an O vacancy near the interface of SiO2 on the polar faces of Al0.25Ga0.75N (2.7 Å into the amorphous SiO2 from interface 2, the N face, (000-1), of Al0.25Ga0.75N against SiO2, at a site bonded to 2 Si) was studied in r²SCAN (remark: one site in one model; includes a wider rearrangement of the stack; not converged with the cell's size; the same calculation in HSE06 missed its lab check), where its disproportionation energy U_eff for 2 D^q → D^(q+1) + D^(q−1), q = +1 equals -1.70 eV.
Within r2SCAN+rVV10, the band of the skeletal bend at C bonded to three C and Ru (mixed with the antisymmetric Ru-C stretch of CH bonded to two C and Ru; one mode per cell) at the reacting site before the step O-H* + O-Ru(EtCp)* → (O)2Ru* + EtCpH (earlier: Ru(EtCp)(dmpd) binds at O-H and loses dmpd as Hdmpd; dmpd = 2,4-dimethylpentadienyl) on amorphous SiO2 with a surface OH density of 4.1 nm⁻² (computational cell 1.5 nm² in area) (remark: one small patch, and a learned potential made the glass) is found to have a weight of the assigned motion in the band of 29 %.